Calculated properties

Task: estimate the HSE06 hybrid DFT result for interstitial H near the Al2O3/In0.5Ga0.5As(110) interface (0.1 Å into the In0.5Ga0.5As from interface 2, the lower (110) face of In0.5Ga0.5As against Al2O3, bonded to 1 As at charge +1, bonded to 1 Ga at charge -1) (remark: one site in one model; one charge is only metastable; its depth differs with its charge; this method missed its lab check).
Answer: E(+1/-1) − EV, with EV of amorphous Al2O3 3.89 eV and thermodynamic transition level (+1/-1), energy below the conduction band minimum of amorphous Al2O3 1.54 eV

Task: estimate the RPBE ΔSCF on r2SCAN+rVV10 geometries result for a surface Co atom (bonded to 9 Co, and to Br of the adsorbate; 0.1 Å above the adsorbate-free surface's top heavy atom; one of 6 alike) beside reacted Br2 (split into 2 × Br (on Co)) on bare Co(0001) (coverage 1.19 per nm²) (remark: other products may be lower; about the mean of a spin-split line).
Answer: Co 2p3/2 core-level shift with respect to the substrate line -0.20 eV

Task: estimate the r2SCAN with semicore states result for a Ga atom (bonded to 4 O at 1.82 to 1.88 Å) in amorphous Ga2O3 (defect-free, quenched sample 8) (remark: such values missed their lab check; a learned potential made the glass).
Answer: ⁷¹Ga quadrupole coupling constant (C_Q) 13.2 MHz

Q: What does HSE06 hybrid DFT give for Os on Ti's site in rutile TiO2 (P42/mnm) (charge +1, spin 3/2, about D2h symmetry, nucleus: O with 3 Ti at 1.95 to 1.96 Å, 4.08 Å from the atom with the most spin, mean of 8 alike)?
A: The isotropic hyperfine parameter a for ¹⁷O is -0.18 MHz, the anisotropic ¹⁷O hyperfine coupling constant b (A∥ = a + 2b) is -0.24 MHz, the CQ(¹⁷O) is 1.68 MHz, the ηQ is 0.89, the spin-up minus spin-down electron count in the atom's Voronoi cell is 0.002 electrons and the l = 1 component of the spin population in the atom's PAW sphere is 0.002 electrons.

Q: What does ωB97X-D3(BJ) give for the gas-phase protonolysis VOCl3 + HN(CH3)2 → VO(N(CH3)2)Cl2 + HCl?
A: The V-N distance (new bond, first product) is 1.77 Å, the Mayer bond index for the V-N bond formed in the first product is 1.24, the Hirshfeld charge of V in the first product is 0.45 e, the interatomic distance R(H-Cl) of the newly created bond in the second product is 1.28 Å and the Mayer bond order (MBO) of the newly formed H–Cl bond in the second product is 0.99.

Q: What does r2SCAN with semicore states give for an O atom (bonded to 1 In and 2 Ga at 1.84 to 2.19 Å) in amorphous ternary oxide containing indium and gallium in a mole ratio of 1 to 5 (pristine, quenched model 4) (remark: such values missed their lab check; a learned potential made the glass)?
A: The nuclear quadrupole coupling constant C_Q of ¹⁷O is 6.44 MHz.

Task: estimate the optB88-vdW//rev-vdW-DF2 result for the reaction NH3* → NH2* + H* on Ru(10-15) precovered with 1.2 DMPD per nm² (1.69 nm² cell, dmpd: 2,4-dimethylpentadienyl) (remark: not checked against measurements).
Answer: reaction energy relative to isolated adsorbed species, without coadsorbate interactions -0.53 eV

Task: estimate the r2SCAN meta-GGA result for C on O's site next to La on Hf's site in HfO2 (Pca21) (charge +1, at a 4-fold site of O, C1 symmetry, local vibrational mode: the only one) (remark: its lab check passed, but had no case like this).
Answer: harmonic vibrational frequency 874 1/cm and harmonic frequency with ¹³C substituted for ¹²C at the defect C atom 852 1/cm

Task: estimate the PBEsol + Landauer transport result for the (112)[1-10] symmetric tilt grain boundary in θ-CuAl2 doped with interstitial fluorine (1.21 at/nm² of solute) (remark: the same calculation in r2SCAN missed its lab check on pure metals' clean boundaries; may include another fault beside the boundary; a lower structure may exist; may not be converged).
Answer: solute-induced increase in specific grain boundary resistance 0.116 fΩ m², specific resistance (resistance × area) 0.632 fΩ m², average probability of electron reflection 39.4 % and G/A (Landauer) 0.6229 ×10¹⁵ S/m²

Q: What does HSE06 on r2SCAN geometries give for an In atom (bonded to 5 O; 3.81 Å from the defect) at an O vacancy (charge +2; the missing O was bonded to 1 In and 2 Ga; nearest metals Ga at 2.0 Å, Ga at 2.1 Å, In at 2.2 Å, Ga at 3.3 Å and Ga at 3.5 Å) in amorphous ternary oxide containing indium and gallium in a mole ratio of 1 to 2 (remark: such values missed their lab check, which had only other elements; a learned potential made the glass)?
A: The indium-115 quadrupolar coupling C_Q is -199 MHz.

Task: estimate the HSE06 hybrid DFT result for Hf on Si's site next to P on Si's site in α-quartz SiO2 (P3221) (charge 0, spin 1/2, about C1 symmetry, nucleus: Si with 4 O at 1.61 to 1.62 Å, 3.04 Å from the atom with the most spin) (remark: this charge is never the stable one; the isotropic part lacks core polarization).
Answer: ²⁹Si HFC Axx (principal value of smallest magnitude) -31.4 MHz, median-magnitude eigenvalue of A(²⁹Si) -31.6 MHz and ²⁹Si principal hyperfine coupling constant of largest magnitude -41.1 MHz

Q: What does HSE06 hybrid DFT give for the O_{As}–V_{Al} complex in zinc-blende aluminium arsenide (most stable configuration of each charge state) (remark: it may have changed its form; not checked against measurements)?
A: The thermodynamic transition level -1/-2 above the valence band edge for -2% biaxial strain on (001), in the most stable defect orientation is 1.053 eV.